{"compound": "low-cristobalite SiO2(101) (single-silanol coverage: 4.9 nm⁻²)", "system": "band of the Si-O stretch of O bonded to La and Si (mixed with the antisymmetric Si-O stretch of O bonded to La and two Si; one mode per cell) at the reacting site before the step La-O-H* + Hf(NMe2)4 → La-O-Hf(NMe2)3* + HNMe2 (earlier: LaCp3 binds at O-H and loses Cp as CpH, then H2O replaces the grafted group's Cp with OH, releasing CpH (twice)), supercell cross-section 1.6 nm²", "method": "rev-vdW-DF2", "remark": "other bonds also changed, which the equation doesn't show", "mean length of the stretching bonds [Å]": 1.601}
{"compound": "monoclinic hafnium oxide", "system": "Si_{Hf}-W_{Hf}, charge +1, spin 1/2, about C1 symmetry, nucleus: Hf with 7 O at 2.07 to 2.24 Å, 3.47 Å from the atom with the most spin", "method": "r2SCAN on HSE06 geometries", "net spin on the atom (in its Voronoi cell) [electrons]": 0.004}
{"compound": "wurtzite gallium nitride", "system": "Ca_{Ga}-Ca_{Ga}, charge -1, spin 1/2, about Cs symmetry, nucleus: Ga with 4 N at 1.94 to 1.96 Å, 3.36 Å from the atom with the most spin", "method": "HSE06", "remark": "the isotropic part lacks core polarization", "isotropic ⁶⁹Ga hyperfine coupling a [MHz]": -9.02, "axial ⁶⁹Ga hyperfine coupling b (A∥ = a + 2b) [MHz]": 0.46}
{"compound": "bare Mo(110) surface", "system": "band of the C-C stretch of CH3 bonded to C (mixed with the rock of CH2 bonded to C and Ru; the higher in wavenumber of 2 such; one mode per cell) at the reacting site after the step Ru(dmbd)(CO)3 → Ru(dmbd)(CO)2* + CO* (dmbd = 2,3-dimethylbutadiene), supercell cross-section 1.1 nm²", "method": "PBEsol", "remark": "such values missed their lab check in r2SCAN+rVV10; the product may have lower forms", "harmonic wavenumber [cm-1]": 895}
{"compound": "*CH2CHCC → *CHCHCC + *H over Rh(100)", "method": "RPBE//rev-vdW-DF2", "remark": "not checked against measurements", "reaction energy (each species adsorbed separately) [eV]": 0.03}
{"compound": "In-Ga-Zn oxide (amorphous, 3:2:1 metal atomic ratio)", "system": "In atom (neighbours O at 2.08, 2.11, 2.13, 2.31 and 2.41 Å; H at 1.94 Å; nearest metal In at 3.12 Å; 1.94 Å from the defect) at an O vacancy holding two H (charge +2; as one H on metal and a hydroxyl; the missing O was bonded to 3 In and 1 Ga; nearest metals In at 2.1 Å, In at 2.2 Å, Ga at 2.4 Å, In at 2.4 Å and Ga at 3.7 Å)", "method": "r2SCAN ΔSCF", "remark": "not checked against measurements; a learned potential made the glass; without the cell's charged background, about 0.2 eV higher per unit of positive charge", "core-level In 3d binding-energy shift (relative to its element's mean in the defect-free film) [eV]": 0.15}
{"compound": "monoclinic gallium oxide", "system": "Se_{O}, 3-coordinated O site (2 octahedral Ga neighbours), q = +2, off-center Se, phonon–free-carrier scattering excluded, N_defect = 1×10²⁰ cm⁻³", "method": "HSE06 (partly with r2SCAN force constants) + T-matrix and Boltzmann transport", "remark": "the same calculation in r2SCAN missed its lab check on dopants that give free carriers; the defect's scattering is probably a little low", "mean phonon-defect scattering rate from the force-constant change alone (1.5 THz) [ns⁻¹]": 11, "mean phonon-defect scattering rate from the force-constant change alone (2 THz) [ns⁻¹]": 47, "mean phonon-defect scattering rate from the force-constant change alone (3 THz) [ns⁻¹]": 110, "mean phonon-defect scattering rate from the force-constant change alone (4 THz) [ns⁻¹]": 140, "mean phonon-defect scattering rate from the force-constant change alone (6 THz) [ns⁻¹]": 140}
{"compound": "gaseous ZnCl(acac)", "system": "name: (acetylacetonato)chlorozinc", "method": "binary-encounter-Bethe (BEB) theory on G0W0 levels//ωB97X-D3(BJ)", "remark": "this method missed its lab check", "peak total electron-impact ionization cross section [Å²]": 20.6}
{"compound": "HfB2 (hafnium diboride)", "space_group": "No. 191", "system": "potassium diffusing by the vacancy mechanism, on the Hf sublattice, in a pair with one Hf vacancy", "method": "PBEsol on r2SCAN geometries", "remark": "not checked against measurements; may not be converged with the cell's size", "solute-vacancy binding energy (positive if they attract) [eV]": -0.56}
{"compound": "one Zn atom filling a monovacancy 3.6 Å beneath the Cu(100) surface", "method": "rev-vdW-DF2", "height of Zn above the clean surface's top atoms [Å]": -3.52, "displacement of Zn from the lattice site [Å]": 0.03, "distance from Zn to the nearest Cu [Å]": 2.56, "Bader charge of Zn [e]": 0.22, "largest displacement of a host atom [Å]": 0.06}
{"compound": "a free-standing (001) film of 6 cation layers cut from antipolar orthorhombic (Pbca) ZrO2", "system": "indexed on a 10.1 × 5.3 × 5.1 Å cell, bare, doped with 2 Al for Zr and 1 O vacancy per 53 Å² cell, dopants in the outermost cation layer", "method": "r2SCAN+rVV10", "remark": "not checked against measurements", "solution energy (taking up corundum and giving off monoclinic ZrO2) [eV per Al]": 0.231, "change on doping in the vacuum-level step (face near the dopants minus far face) [eV]": -0.02}
{"compound": "β-Si3N4(0001) with 6.0 NH2 and 6.0 NH per nm²", "system": "reaction N-H* + SnMe4 → N-SnMe3* + CH4 (first ligand exchange), 1.50 nm² cell", "method": "HSE06-D3(BJ)//r2SCAN+rVV10", "lowest unoccupied level of the slab (after the step, with any gaseous product gone, relative to vacuum) [eV]": -0.85}
{"compound": "bixbyite indium oxide", "system": "Os_{In}, charge +1, spin 1, on the In site with 6 O at a mean 2.18 Å, about Ci symmetry, nucleus: In with 6 O at 2.11 to 2.22 Å, 3.83 Å from the atom with the most spin, mean of 2 alike", "method": "r2SCAN on HSE06 geometries", "remark": "rough, as it's sensitive to the k-mesh; the isotropic part lacks core polarization", "isotropic ¹¹⁵In hyperfine coupling a [MHz]": 31.5, "axial ¹¹⁵In hyperfine coupling b (A∥ = a + 2b) [MHz]": 1.38}
{"compound": "bare GaAs(110) surface", "system": "C atom (bonded to 3 H and Si; one of 2 alike) of intact adsorbed SiMe2(NMe2)2, adsorption density 0.74 nm⁻²", "method": "r2SCAN on r2SCAN+rVV10 geometries", "Bader charge of C (ground state) [e]": -0.72, "Bader charge of C (with the core hole, counting its charge) [e]": -1.42, "adsorbate's gain of Bader electrons with the core hole (which overstates the charge transfer)": 0.13, "range of the initial-state C 1s shifts over the like atoms (highest less lowest) [eV]": 0.16}
{"compound": "silicon-I", "system": "Sb_{Si}-Se_{Si}, ground-state structure at each charge state q", "method": "HSE06", "remark": "the pair may not be bound; a charge isn't stable at this strain", "transition level above the valence band top at a hydrostatic volume change of -1.5% (+2/+1) [eV]": -0.016, "transition level above the valence band top at -2% biaxial strain in the (001) plane in the most favourable orientation (+2/+1) [eV]": -0.130, "transition level above the valence band top at +2% biaxial strain in the (001) plane in the most favourable orientation (+2/+1) [eV]": -0.122, "transition level above the valence band top at -1% strain under uniaxial stress along [110] in the most favourable orientation (+2/+1) [eV]": -0.087, "transition level above the valence band top at +1% strain under uniaxial stress along [110] in the most favourable orientation (+2/+1) [eV]": -0.032}
{"compound": "amorphous Ga-Zn oxide (Ga:Zn = 2:1)", "system": "Zn atom (with a share of the trapped electrons; neighbours O at 1.90, 1.97 and 2.03 Å; nearest metal Ga at 2.46 Å; 1.51 Å from the defect) at an O vacancy (charge 0; the missing O was bonded to 2 Ga and 1 Zn; nearest metals Zn at 1.5 Å, Ga at 1.6 Å, Ga at 1.8 Å, Ga at 3.1 Å and Ga at 3.3 Å)", "method": "LAK on r2SCAN geometries", "remark": "such values missed their lab check; a learned potential made the glass; the sign means little, as η is near 1", "quadrupole coupling C_Q of ⁶⁷Zn [MHz]": 16.1, "field-gradient asymmetry η": 0.93}